Calculated properties

vdW-DF-cx gives Mn2Pd4InSn (R-3m, rhombohedral) (spins alternating (0001) planes) (remark: doubtful: it includes the strain energy of another functional's geometry) an energy relative to the ferromagnetic start of 12.40 meV per Mn atom. BEEF-vdW predicts that MnSnS4 (P2/m, monoclinic) (spins alternating (100) planes) (remark: doubtful: it includes the strain energy of another functional's geometry) has an energy relative to the ferromagnetic start of 1.14 meV per Mn atom. optPBE-vdW gives Hf6MnAsP (P-6, hexagonal) (spins alternating (10-10) planes) (remark: doubtful: it includes the strain energy of another functional's geometry) an energy relative to the ferromagnetic start of 11.49 meV per Mn atom. HSE06 gives Pd8Mn (I4/mmm, tetragonal) (spins alternating (110) planes) (remark: doubtful: it includes the strain energy of another functional's geometry) an energy relative to the ferromagnetic start of 180.0 meV per Mn atom. r²SCAN+rVV10 gives MnGeTe3 (R-3, rhombohedral) (spins alternating (0001) planes) (remark: doubtful: it includes the strain energy of another functional's geometry) an energy relative to the ferromagnetic start of 110.3 meV per Mn atom. r²SCAN gives MnPtS2 (R-3m, rhombohedral) (no spin) (remark: doubtful: it includes the strain energy of another functional's geometry) an energy relative to the ferromagnetic start of 942.0 meV per Mn atom. RPA@r²SCAN predicts that Na2MnF6 (P-31m) (no spin) has an energy relative to the ferromagnetic start of 1617 meV per Mn atom. HSE06 gives LaMnAl6 (P4/mmm, tetragonal) (no spin) (remark: doubtful: it includes the strain energy of another functional's geometry) an energy relative to the ferromagnetic start of 1805 meV per Mn atom. r²SCAN+rVV10 gives Ta2MnS2Se4 (P3m1) (spins alternating (0001) planes) (remark: doubtful: it includes the strain energy of another functional's geometry) an energy relative to the ferromagnetic start of 0.40 meV per Mn atom. HSE06 gives Mn3Al2B2 (Cmmm) (spins alternating (001) planes) (remark: doubtful: it includes the strain energy of another functional's geometry) an energy relative to the ferromagnetic start of -279.4 meV per Mn atom. vdW-DF-cx gives MnF3 (Pm-3m, cubic) (no spin) (remark: doubtful: it includes the strain energy of another functional's geometry) an energy relative to the ferromagnetic start of 1762 meV per Mn atom. r²SCAN predicts that Hf4ZrMn5 (P4/mmm) (spins alternating (110) planes) (remark: doubtful: it includes the strain energy of another functional's geometry) has an energy relative to the ferromagnetic start of 47.80 meV per Mn atom. HSE06 predicts that MnPdPtO6 (P-31c, trigonal) (spins alternating (0001) planes) (remark: doubtful: it includes the strain energy of another functional's geometry) has an energy relative to the ferromagnetic start of 0.45 meV per Mn atom. PBEsol predicts that La3MnAlS7 (P63, hexagonal) (no spin) (remark: doubtful: two programs disagree under PBEsol) has an energy relative to the ferromagnetic start of 447.3 meV per Mn atom. LDA gives Sc2MnTeO8 (Cmmm, orthorhombic) (no spin) (remark: doubtful: it includes the strain energy of another functional's geometry) an energy relative to the ferromagnetic start of 785.9 meV per Mn atom. r²SCAN predicts that Sr2Mn3Bi2O2 (I4/mmm, tetragonal) (spins alternating (100) planes) (remark: doubtful: it includes the strain energy of another functional's geometry) has an energy relative to the ferromagnetic start of -436.6 meV per Mn atom.